Simulation summary

Within DFT-PBEsol, the (100) surface of Si2CGe [Fmm2] (3.5 Å film) is found to have an electron affinity of 4.54 eV.
Li substituting for Ti (3-fold site) in TiO [P-62m] (1 in 18) was studied in PBEsol+DMFT, where its largest lasting moment of a d shell in the paramagnet equals 0.105 μB and its largest instantaneous moment of a d shell equals 1.486 μB.
Ni1 Pd3 Rh8 Ti4 [I4/mmm] was studied in DFT-PBEsol, where its formation energy equals -0.61 eV per atom.
Within r2SCAN+rVV10, Ni substituting for Cr in CrIr7 [Fm-3m] (1 in 4) (remark: doubtful) is found to have a density of states within about 0.4 eV of the Fermi level of 0.810 states/eV per atom, a spin polarisation near the Fermi level of 14.33 %, a net spin moment of the cell of 4.419 μB and a largest spin moment on one atom of 2.637 μB.
Within PBEsol+DMFT, the (010) facet of Cr4 Fe1 [C2/m] (8.0 Å film) is found to have a largest lasting moment of a d shell in the paramagnet of 1.427 μB, a largest instantaneous moment of a d shell of 2.227 μB and a mass enhancement of the quasiparticles of 2.111.
Within vdW-DF-C09, the (100) facet of Mg1 Pb4 Se5 [C2/m] (12.2 Å film) is found to have an electron affinity of 3.36 eV.
Within mBEEF, a neutral Ag vacancy in MgAg2Ga5 [Pbam] (32-atom cell) is found to have a density of states within about 0.4 eV of the Fermi level of 0.315 states/eV per atom.
Within SCAN, the Cd_Ge defect in chalcopyrite magnesium germanium diphosphide (1 in 8) (remark: doubtful: it includes the strain energy of another functional's geometry) is found to have a substitution energy of 2.12 eV.
Within DFT-HSE06, Pb substituting for Ag in Ag2MnF6 [C2/m] (1 in 6) is found to have a calculated gap between filled and empty levels of 2.417 eV, a net spin moment of the cell of 10 μB and a largest spin moment on one atom of 3.464 μB.
Be1 S2 Se2 Zn3 [Cmm2] was studied in DFT-r2SCAN, where its lattice constant a equals 7.616 Å, its lattice constant b equals 7.659 Å and its lattice constant c equals 5.398 Å.
The (110) facet of Fe1 Hf1 Mg1 Sc1 [P4mm] (6.5 Å film) was studied in DFT-PBEsol, where its surface energy equals 1.46 J/m².
The Ga_Nb defect in In1 Nb3 [Pm3̄n] (1 in 24) was studied in DFT-PBEsol, where its density of states within about 0.4 eV of the Fermi level equals 1.080 states/eV per atom.